DFT results

A Ga_C center in cubic diamond (carbon) (-1 charge state, excluding phonon scattering by free carriers) was studied in r²SCAN + T-matrix and Boltzmann transport (remark: this method missed its lab check on dopants that give free carriers; rough, as it's largely extrapolated to long waves), where its k_L (300 K, defect conc. 1e21 cm⁻³) equals 170 W/mK.
Within RPBE//r²SCAN+rVV10, Si(111), with one H on each top Si atom, after replacing 2.6 H per nm² by F (1.15 nm² cell) (remark: r2SCAN+rVV10 missed its lab check on level shifts) is found to have a change in vacuum level on surface modification, aligned to the potential in the slab interior of 0.58 eV.
Within RPBE, Ti at the coincidence interface of Mo(110) with N-terminated TiN(111) (one solute atom per 0.98 nm², matched at 14:13 surface cells, rotated by 0.8°, TiN strained by 0.2% and -2.7%) (remark: the same calculation in r2SCAN missed its lab check; an idealized interface, with no sites tried inside the TiN; the fracture surfaces are metastable) is found to have a Rice-Wang ΔW_sep per solute, solute retained on the cleaved Mo surface (< 0 embrittling) of 0.98 eV.
SiCl4/wz-ZnO(10-10), hydroxylated (terminal OH: 3.0 nm⁻², bridging OH: 3.0 nm⁻², H2O: 3.0 nm⁻²) (molecular adsorbate, areal density 0.75 nm⁻²) was studied in HSE06-D3//r²SCAN+rVV10 (remark: not checked against measurements; partly dissociated, with a bond stretched by over 18%; at best metastable, as a reacted form is lower in r2SCAN+rVV10; a bond of the surface opens), where its adsorption energy (negative if bound) equals -0.86 eV.
CH2CCHC(CH2)O adsorbate on PtSi(011) with Si termination, indexed with axes b < a < c was studied in rev-vdW-DF2, where its nearest surface Si distance from adsorbate C equals 1.90 Å, its nearest surface Si distance from adsorbate O equals 1.72 Å, its d_max(C-C) within the adsorbate equals 1.49 Å and its adsorbate C–O bond length equals 1.37 Å.
Within DFT (r2SCAN), a S_Si center in 4H-silicon carbide in P63mc (polytype 4H, defect charge -2, Si position with 4-fold C coordination at 1.88-1.89 Å) is found to have a net Bader charge of one carbon atom located 3.1 Å from the centre of the defect of -2.75 e, a mean Bader charge on 2 C atoms at 3.2 Å from the defect centre of -2.74 e, a net Bader charge of one silicon atom located 3.2 Å from the centre of the defect of 2.75 e, a net Bader charge of one silicon atom located 3.3 Å from the centre of the defect of 2.74 e, a mean Bader charge on 2 Si atoms at 3.5 Å from the defect centre of 2.75 e and a net Bader charge of one silicon atom located 3.6 Å from the centre of the defect of 2.74 e.
the [1-10](112) symmetrical tilt boundary in rutile-type SnO2 was studied in DFT (r2SCAN), where its radius of the largest empty sphere, measured to the nearest atom center equals 2.14 Å.
Within r²SCAN-D4//PBE0-D3(BJ), the gas-phase reaction Cu(guan) → Cu + guan (guan: N,N'-diisopropyl-2-dimethylamidoguanidinato) (remark: not checked against measurements) is found to have a bond dissociation enthalpy at 298 K of 253.7 kJ mol⁻¹.
Within r²SCAN+rVV10, NdScO3 with the ilmenite structure (R-3 symmetry, under stress-free conditions) (remark: not checked against measurements; the ilmenite-type cell's phonons weren't tested) is found to have a length of the shortest cell axis of 5.641 Å, a second-longest unit-cell edge of 5.641 Å, a max(a, b, c) of 15.047 Å, a V/Z of 69.10 Å3 and a maximum deviation of the atoms from their ideal crystallographic positions of 0.10 Å.
Within HSE06-D3//r²SCAN+rVV10, HBr on fluorinated m-ZrO2(-111), surface F density 18.0 × 10¹⁴ cm⁻² (molecular adsorbate, areal density 0.75 nm⁻²) (remark: not checked against measurements; the surface is metastable, as it has a lower form) is found to have an adsorption energy (negative if bound) of -0.41 eV.
Within hybrid DFT (HSE06), Sc on La's site in hexagonal La2O3 in P-3m1 (in its lowest form at each charge) (remark: not checked against measurements) is found to have a formation energy relative to the unstrained crystal at -1.5% hydrostatic volume strain, defect charge 0 of -60 meV, a formation energy relative to the unstrained crystal at +1.5% hydrostatic volume strain, defect charge 0 of 40 meV, an E_form(ε_biax = -2%) − E_form(ε_biax = 0), (001) plane, q = 0 of -276 meV, an E_form(ε_biax = +2%) − E_form(ε_biax = 0), (001) plane, q = 0 of 208 meV, a change in defect formation energy at -1% strain under uniaxial stress along [100] for charge state 0, most favorable orientation of -26 meV and a change in defect formation energy at +1% strain under uniaxial stress along [100] for charge state 0, most favorable orientation of 15 meV.
One H2 molecule in Si36N22C28H54 model of a-SiCN:H at 39 at% H (closest guest–host pair H···H at 1.90 Å, in one cell's bottleneck centred 2.11 Å from the nearest atom of the glass without the guest) was studied in r²SCAN+rVV10 (remark: not checked against measurements; the glass is a bond-switching model; what the saddle joins is unconfirmed; the top is approximate, as no saddle converged), where its overall permeation barrier along the optimal minimum-energy path (MEP) through the glass, referenced to the isolated gas species equals 0.08 eV, its overall diffusion barrier along the optimal minimum-energy path (MEP) through the glass, referenced to the lowest-energy site equals 0.17 eV and its zero-point energy correction to the permeation barrier equals 0.07 eV.